Computed values

| compound | symmetry | system | functional | remark | result |
|---|---|---|---|---|---|
| yavapaiite-type BaO8P2Sn | - | -3% uniaxial deformation along [010] | MACE-MPA-0 (machine-learned potential) | - | energy relative to the unstrained cell 6.091 meV/atom; uniaxial stress, positive in tension -4.342 GPa |
| Ge2N2O | Imm2 | +3% uniaxial strain along [010] | PET-MAD-S 1.6 (machine-learned potential) | - | energy relative to the unstrained cell 6.254 meV/atom; uniaxial stress, positive in tension 4.848 GPa |
| arsenic(III) iodide (AsI3) | R-3, no. 148 | +2% uniaxial deformation along [1-100] | rev-vdW-DF2 | - | energy relative to the unstrained cell 1.273 meV/atom; uniaxial stress, positive in tension 0.566 GPa |
| titanium orthosilicate (TiSiO4) | P2, no. 3 | -2.4% uniaxial deformation along [010] | DFT (r2SCAN) | - | energy relative to the unstrained cell 1.664 meV/atom; uniaxial stress, positive in tension -1.360 GPa |
| zinc indium telluride (ZnIn2Te4) | I-4, no. 82 | ε_biax = -0.8% in the (001) plane | PBE+D3 | - | energy relative to the unstrained cell 0.588 meV/atom; mean in-plane stress, positive in tension -0.357 GPa |
| GeO6Si2 | C2, no. 5 | +2.4% [001] uniaxial strain, lateral dimensions fixed | DFT-PBEsol | - | energy relative to the unstrained cell 1.798 meV/atom; uniaxial stress, positive in tension 2.217 GPa |
| 4H-zinc sulphide | - | (0001)-plane biaxial strain: +3%, cell clamped out of plane | DFT (r2SCAN) | doubtful | energy relative to the unstrained cell 19.17 meV/atom |
| cubic strontium hafnate | - | +0.8% uniaxial deformation along [110] | DFT-PBE | - | energy relative to the unstrained cell 0.600 meV/atom; uniaxial stress, positive in tension 1.828 GPa |
| intermetallic ThHg2 | P6_3/mmc, no. 194 | ε_biax = -2.4% in the (10-10) plane | DFT (r2SCAN) | doubtful | energy relative to the unstrained cell 12.14 meV/atom |
| C54 titanium digermanide | - | under +3% shear between [001] and [010] | PET-OMAD-S (machine-learned potential) | - | energy relative to the unstrained cell 2.789 meV/atom; shear stress 1.963 GPa |
| Co3Pt2Cu3 | P4mm | +5.4% shear strain between [001] and [110] | MACE-MPA-0 (machine-learned potential) | - | energy relative to the unstrained cell 11.78 meV/atom; shear stress 5.486 GPa |
| intermetallic TiMoCoAl | Pmmm, no. 47 | ε_biax = +3% in the (010) plane | EAM (force field) | doubtful: it relaxed to a cell whose proportions differ from the given one's by over 8% | energy relative to the unstrained cell 16.90 meV/atom; mean in-plane stress, positive in tension 5.527 GPa |
| MoSSe | - | sheet, -0.8% uniaxial strain in its plane, at right angles to a shortest lattice vector | MACE-MPA-0 (machine-learned potential) | - | energy relative to the unstrained cell 0.820 meV/atom; uniaxial stress, positive in tension -1.078 N/m |
| As2In6P3Sb | P-4m2, no. 115 | -3.6% uniaxial deformation along [110] | DFT-PBEsol | - | energy relative to the unstrained cell 5.244 meV/atom; uniaxial stress, positive in tension -1.619 GPa |
| Cd5SSe5Zn | Pm, no. 6 | +1.2% uniaxial deformation along [010] | Stillinger-Weber (force field) | - | energy relative to the unstrained cell 0.993 meV/atom; uniaxial stress, positive in tension 1.001 GPa |
| In3GaAl2N6 | P3m1 | -1% uniaxial strain along [0001] | DFT-PBEsol | - | energy relative to the unstrained cell 1.026 meV/atom; uniaxial stress, positive in tension -2.395 GPa |
| hexagonal-diamond germanium | - | ε_biax = +1.2% in the (10-10) plane | GFN1-xTB (tight binding) | - | energy relative to the unstrained cell 2.661 meV/atom; mean in-plane stress, positive in tension 1.489 GPa |
| cesium molybdenum sodium fluoride (Cs2MoNaF6) | Fm-3m, no. 225 | ε_biax = -1.2% in the (111) plane | PET-OMat-S (machine-learned potential) | - | energy relative to the unstrained cell 1.122 meV/atom; mean in-plane stress, positive in tension -0.830 GPa |
| Mg2Zn5O7 | Cm | +2.4% biaxial strain in the (001) plane | rigid-ion Morse (force field) | - | energy relative to the unstrained cell 9.387 meV/atom; mean in-plane stress, positive in tension 5.332 GPa |
| rock-salt strontium telluride | - | -1.2% uniaxial deformation along [001] | DFT (LDA) | - | energy relative to the unstrained cell 1.629 meV/atom; uniaxial stress, positive in tension -1.230 GPa |
| CGePbSi | P3m1, no. 156 | (0001)-plane biaxial strain: -3.6%, cell clamped out of plane | DFT-PBE | doubtful: it includes the strain energy of another functional's geometry | energy relative to the unstrained cell 86.04 meV/atom |
| yttrium scandium tantalum oxide (YScTa2O8) | P2, no. 3 | +1% uniaxial deformation along [010] | DFT (r2SCAN) | doubtful: it includes the strain energy of another functional's geometry | energy relative to the unstrained cell -0.263 meV/atom |
| Ti4GeSi7 | C2 | +2.4% uniaxial strain along [001] | PET-OMat-S (machine-learned potential) | - | energy relative to the unstrained cell 8.048 meV/atom; uniaxial stress, positive in tension 7.098 GPa |
| WMoS4 | P-6m2 | -3% biaxial strain in the (0001) plane | DFT (LDA) | - | energy relative to the unstrained cell 32.00 meV/atom; mean in-plane stress, positive in tension -10.28 GPa |